Crystal; Space group; Case; Functional; Result
ferroelectric lithium tantalate; -; biaxially strained by -1.2% in the (0001) plane; SevenNet-l3i5+D3(BJ) (machine-learned potential); "strain energy per atom 2.158 meV atom⁻¹; average in-plane stress (tensile positive) -2.742 GPa"
Sc₂Cd₃SnO₈; Cm; uniaxial [001] strain of +2%; SevenNet-0+D3(BJ) (machine-learned potential); "strain energy per atom 1.531 meV atom⁻¹; uniaxial stress σ (positive in tension) 1.801 GPa"
InAlP2; P-4m2; +0.5% biaxial strain in the (001) plane; DFT (PBE); "strain energy per atom 0.365 meV atom⁻¹; average in-plane stress (tensile positive) 0.518 GPa"
BN; -; sheet, -1.2% uniaxial strain along a shortest lattice vector; DFT (r2SCAN); "strain energy per atom 3.605 meV atom⁻¹; uniaxial membrane stress (negative in compression) -3.585 N/m"
SrPbCl₄; R3̄m; uniaxial [112̄0] strain of +4.5%; DFT-LDA; "strain energy per atom 5.464 meV atom⁻¹; uniaxial stress σ (positive in tension) 1.533 GPa"
ordered GaTe₀.₅Se₀.₅; R3m; biaxially strained by -1.2% in the (0001) plane; rev-vdW-DF2; "strain energy per atom 2.316 meV atom⁻¹; average in-plane stress (tensile positive) -1.102 GPa"
PbSi₂Ge₃; Cm; biaxially strained by +2.25% in the (100) plane; MACE-MPA-0 (machine-learned potential); "strain energy per atom 5.220 meV atom⁻¹; average in-plane stress (tensile positive) 1.451 GPa"
NbMoN₂; P3̄m1; +1.6% biaxial strain parallel to (0001), zero out-of-plane strain; PET-OMat-S (machine-learned potential); "strain energy per atom 10.96 meV atom⁻¹; average in-plane stress (tensile positive) 10.06 GPa"
ordered W₀.₅Mo₀.₅O₃; Pm; +0.75% shear deformation between [100] and [010]; rev-vdW-DF2; "strain energy per atom 0.160 meV atom⁻¹; stress in shear 0.545 GPa"
Ta₆NbC₇; Immm; +1% biaxial strain parallel to (001), zero out-of-plane strain; MACE-MPA-0 (machine-learned potential); "strain energy per atom 5.999 meV atom⁻¹; average in-plane stress (tensile positive) 8.335 GPa"
ordered Ga₀.₇₅Al₀.₂₅N; Cm; uniaxial [001] strain of -3%; GFN1-xTB (tight binding); "strain energy per atom 5.275 meV atom⁻¹; uniaxial stress σ (positive in tension) -4.370 GPa"
rutile ruthenium dioxide; -; biaxially strained by -2.4% in the (001) plane; PET-OMAD-S (machine-learned potential); "strain energy per atom 16.02 meV atom⁻¹; average in-plane stress (tensile positive) -10.82 GPa"